r²SCAN+rVV10 gives the cubic AlP (111)B/cubic AlAs (111)A interface, lattice match 3 an interfacial work of separation of 2.46 J m-2, a smallest atom-to-atom distance between the two slabs of 2.37 angstrom and a potential energy step across the interfacial dipole layer of 0.25 eV.